First-principles data

KLiBi2Al2Ta2O12 [I4mm] by DFT-PBEsol (remark: doubtful: it includes the strain energy of another functional's geometry) -> formation energy referenced to the P4mm phases of KBiAlTaO6 and LiBiAlTaO6 0.564 meV/atom